Simulation summary

compound & space group & theory & remark & result \\
\hline
Cs$_2$ZrCl$_4$Br$_2$ & C2/m & PET-OMAD-S (machine-learned potential) & without LO-TO splitting & maximum zone-center phonon frequency (no LO-TO splitting) 295 cm^-1 \\
Li$_2$PdO$_2$ & Immm & PET-OMat-S (machine-learned potential) & - & average lattice thermal conductivity at 300 K 15.92 W/m-K; average lattice thermal conductivity of the isotopically pure crystal at 300 K 16.43 W/m-K \\